Calculated properties

With ωB97X-D3(BJ), we obtain for gaseous CH3SiH2SiH(CH3)CH3 a μ of 0.77 D.

With PBE0-D3(BJ), we obtain for gaseous GeMe3(SiH3) a μ of 1.04 D, an E<sub>HOMO</sub> of -7.46 eV, a theoretical E<sub>LUMO</sub> − E<sub>HOMO</sub> of 7.15 eV, an E<sub>ZPVE</sub> of 353.1 kJ/mol, a standard molar entropy at 298 K of 408 J/(mol K) and a wavenumber of the strongest IR-active mode in the harmonic approximation of 830 1/cm.

Calculations on gaseous NiBr (name: nickel monobromide) with ωB97M-V without VV10//ωB97X-D3(BJ) yield a dipole moment μ of 4.94 D.

Calculations on gaseous ZrCp(OEt)3 with PBE0-D3(BJ) yield a μ of 1.20 D, an E<sub>HOMO</sub> of -6.95 eV, a theoretical E<sub>LUMO</sub> − E<sub>HOMO</sub> of 6.70 eV, an E<sub>ZPVE</sub> of 772.3 kJ/mol, a standard molar entropy at 298 K of 609 J/(mol K) and a wavenumber of the strongest IR-active mode in the harmonic approximation of 1192 1/cm.

With PBE0-D3(BJ), we obtain for gaseous W(NtBu)2H(NMe2) a μ of 2.11 D, an E<sub>HOMO</sub> of -6.69 eV, a theoretical E<sub>LUMO</sub> − E<sub>HOMO</sub> of 5.93 eV, an E<sub>ZPVE</sub> of 900.4 kJ/mol, a standard molar entropy at 298 K of 607 J/(mol K) and a wavenumber of the strongest IR-active mode in the harmonic approximation of 1303 1/cm.

Calculations on gaseous Zr(OH)(OMe)3 with PBE0-D3(BJ) yield a μ of 0.17 D, an E<sub>HOMO</sub> of -7.56 eV, a theoretical E<sub>LUMO</sub> − E<sub>HOMO</sub> of 7.26 eV, an E<sub>ZPVE</sub> of 355.4 kJ/mol, a standard molar entropy at 298 K of 518 J/(mol K) and a wavenumber of the strongest IR-active mode in the harmonic approximation of 1214 1/cm.

Calculations on gaseous InMe(NHMe) (name: methyl(methylamido)indium) with ωB97M-V without VV10//ωB97X-D3(BJ) yield a dipole moment μ of 0.18 D.

With scalar-relativistic r2SCAN, we obtain for a single gas-phase pair of neutral Cl and Tc atoms (μ < 0 if Tc is δ−, lowest-energy electronic solution found) a μ(R = 0.6 Å) of 3.49 D, a μ(R = 0.7 Å) of 4.52 D, a μ(R = 0.8 Å) of 2.96 D, a μ(R = 0.9 Å) of 2.52 D, a μ(R = 1 Å) of 1.87 D and a μ(R = 1.1 Å) of 1.18 D.